Computed values

Within r2SCAN+SOC, Sr2Pt4Ga3As (C222) is found to have a density of states within about 0.4 eV of the Fermi energy of 0.363 states/eV per atom.
Within HSE06, a neutral silicon-on-iron antisite defect (Si_Fe) in FeMnSi2 (No. 123) (32 atoms per supercell) (remark: doubtful: a missing or small moment may come from starting with too little spin, or none) is found to have a density of states within about 0.4 eV of the Fermi energy of 0.216 states/eV per atom.
Within r2SCAN, a substitutional phosphorus impurity at the copper site (P_Cu) (4-fold site) in Cu4O3 (No. 141) (1 out of 16) is found to have a density of states within about 0.4 eV of the Fermi energy of 0.277 states/eV per atom, a spin polarization P close to the Fermi level of -22.20 %, a total spin magnetic moment of the cell of 5.883 μB and a largest local magnetic moment (spin contribution) of 0.625 μB.
La8Pd5Pt (No. 82) was studied in PBEsol, where its density of states within about 0.4 eV of the Fermi energy equals 0.986 states/eV per atom.
A substitutional tantalum impurity at the hafnium site (Ta_Hf) (next to 6 C) in C4Hf4NNb (No. 166) (1 out of 16) was studied in r2SCAN, where its density of states within about 0.4 eV of the Fermi energy equals 0.225 states/eV per atom.
Within HSE06, InLa4Te3 (No. 139) is found to have a density of states within about 0.4 eV of the Fermi energy of 0.333 states/eV per atom.
A substitutional carbon impurity at the nitrogen site (C_N) in GaMn3N (No. 166) (1 out of 7) was studied in BEEF-vdW, where its density of states within about 0.4 eV of the Fermi energy equals 0.759 states/eV per atom, its spin polarization P close to the Fermi level equals -20.68 %, its total spin magnetic moment of the cell equals 21.64 μB and its largest local magnetic moment (spin contribution) equals 1.114 μB.
Within r2SCAN+D3(BJ), the neutral selenium vacancy (V_Se) (site 4 of 5) in Se5TaTeZr2 (No. 1) (36 atoms per supercell) is found to have a density of states within about 0.4 eV of the Fermi energy of 0.373 states/eV per atom.